DFT results

Calculations on a surface Zr atom (bonded to 6 O, and to O of the adsorbate; 1.3 Å below the adsorbate-free surface's top heavy atom) beside intact adsorbed H2O on hydroxylated monoclinic ZrO2 (-111) facet with 4.5 μ-OH groups per nm² (coverage = 0.75/nm2) with PBEsol ΔSCF on r2SCAN+rVV10 geometries (remark: its lab check passed, but had no case like this; its calibration, in a metal, may not carry over; a bond of the surface opens; less sure for a transition metal in a compound) yield a Zr 3d5/2 core-level binding energy (CLBE, from the surface's pre-adsorption vacuum level, aligned to one measured peak) of 186.10 eV.